First-principles data

Task: estimate the DFT-r2SCAN result for a (110)-oriented surface of Mg-Mn-Au compound MgMnAu2 [Fm-3m] (9.0 Å thick film).
Answer: electron work function 4.19 eV

Task: estimate the r²SCAN+SOC result for a (100)-oriented surface of Ta-Nb-W compound TaNb5W2 [I4/mmm] (11.4 Å thick film).
Answer: electron work function 4.62 eV

Q: What does HSEsol give for a (0001)-oriented film of hafnium silicide HfSi2 (approx. thickness 11 Å, V instead of the outermost Hf) (remark: doubtful)?
A: The electron work function is 3.96 eV.

Task: estimate the DFT-r2SCAN result for a (10-10)-oriented surface of Zr-Pd-Al compound ZrPd4Al3 [R-3m] (5.0 Å thick film).
Answer: electron work function 4.34 eV

Task: estimate the MS-PBEl result for a (010)-oriented surface of B19′ PdTi (6.8 Å thick film).
Answer: electron work function 4.04 eV

Q: What does DFT-r2SCAN give for a (100)-oriented surface of W-Mo-Cr compound WMoCr [P4/nmm] (4.6 Å thick film)?
A: The electron work function is 3.97 eV.

Q: What does DFT-HSE06 give for a (010)-oriented surface of Ta-Ni-Ga compound TaNi4Ga [C2/m] (11.7 Å thick film)?
A: The electron work function is 4.64 eV.

Task: estimate the HISS+SOC result for a (11-20)-oriented surface of tungsten nitride WN2 [P6_422] (9.7 Å thick film).
Answer: electron work function 5.65 eV

Task: estimate the DFT-r2SCAN result for a (001)-oriented surface of hafnium germanide HfGe [Cmcm] (9.6 Å thick film).
Answer: electron work function 3.60 eV

Q: What does DFT-PBEsol give for a (10-10)-oriented surface of La-Sc-Ni-Sn compound LaScNi2Sn2 [P-3m1] (15.3 Å thick film)?
A: The electron work function is 4.60 eV.

Q: What does DFT-r2SCAN give for a (10-10)-oriented surface of mercury niobium fluoride Hg2NbF6 [P-31m] (17.3 Å thick film) (remark: doubtful)?
A: The electron work function is 6.43 eV.

Task: estimate the optB88-vdW result for a (100)-oriented surface of niobium molybdenum nitride NbMoN [P4/nmm] (12.3 Å thick film).
Answer: electron work function 4.13 eV

Task: estimate the BEEF-vdW result for a (100)-oriented film of palladium gold tin antimonide PdAuSn6Sb2 (thickness t ≈ 12 Å (ordered-cell indices), Pb substitution at the outermost Sn sites).
Answer: electron work function 3.93 eV

Task: estimate the vdW-DF-cx result for a (001)-oriented surface of rhodium bismuth selenide RhBiSe [P2_13] (6.3 Å thick film).
Answer: electron work function 4.33 eV

Task: estimate the DFT-PBEsol result for a (001)-oriented surface of Au-Ag-Ga compound Au5Ag6Ga [Immm] (17.9 Å thick film).
Answer: electron work function 4.70 eV

Q: What does DFT-r2SCAN give for a (110)-oriented surface of Y-Ag-Zn compound Y4AgZn [P4/mmm] (7.5 Å thick film)?
A: The electron work function is 3.01 eV.

Q: What does rev-vdW-DF2 give for a (100)-oriented surface of lanthanum copper iridium germanide LaCuIrGe2 [I-4m2] (4.2 Å thick film)?
A: The electron work function is 3.84 eV.

Q: What does DFT-PBEsol give for a (110)-oriented surface of Mg-Sc-Rh-Zn compound MgScRhZn [F-43m] (9.0 Å thick film)?
A: The electron work function is 3.56 eV.

Q: What does r²SCAN+rVV10 give for the (110) surface of CoNiZnGe [F-43m] (8.1 Å film)?
A: The electron work function is 4.82 eV.

Task: estimate the r²SCAN+rVV10+SOC result for a (110)-oriented surface of V-Rh-Pt compound V3Rh2Pt [P4/mmm] (7.6 Å thick film).
Answer: electron work function 4.81 eV

Q: What does optB86b-vdW+SOC give for the (0001) surface of Ni3Fe [P63/mmc] (4.0 Å film)?
A: The electron work function is 5.16 eV.

Task: estimate the AM05 result for the (10-11) surface of Fe2Sb3 [R-3c] (5.2 Å film).
Answer: electron work function 4.42 eV

Task: estimate the DFT-HSE06 result for a (110)-oriented surface of Mg-Ni-Ag compound Mg2NiAg [P4/mmm] (15.2 Å thick film).
Answer: electron work function 3.93 eV

Q: What does DFT-PBEsol give for the (001) surface of VW [Imma] (13.0 Å film)?
A: The electron work function is 4.90 eV.

Q: What does DFT-PBEsol give for a (001)-oriented surface of Ir-Rh-Al compound Ir2RhAl8 [Immm] (11.4 Å thick film)?
A: The electron work function is 4.67 eV.

Q: What does DFT (LDA) give for a (010) film of FeCo2B (about 10 Å thick)?
A: The electron work function is 4.59 eV.

Task: estimate the optPBE-vdW result for the (110) surface of Nb2MoCo [Fm-3m] (6.6 Å film).
Answer: electron work function 4.68 eV

Task: estimate the SG4 result for a (10-10)-oriented surface of Nb3Ti3GeSi2 [P-62m] (17.7 Å thick film).
Answer: electron work function 4.08 eV

Q: What does DFT-PBEsol give for a (001)-oriented film of titanium zinc oxide Ti3Zn2O (thickness t ≈ 8 Å (ordered-cell indices), Hf substitution at the outermost Ti sites)?
A: The electron work function is 3.62 eV.

Q: What does rev-vdW-DF2 give for an isolated sheet of SbVS4 [P2/m] (3 layers thick)?
A: The electron work function is 5.88 eV.

Task: estimate the BEEF-vdW result for a (100)-oriented surface of ytterbium ruthenium silicide YbRu2Si2 [I4/mmm] (4.1 Å thick film).
Answer: electron work function 4.39 eV

Q: What does HISS give for the (10-10) surface of WCr2 [P63/mmc] (4.1 Å film)?
A: The electron work function is 4.91 eV.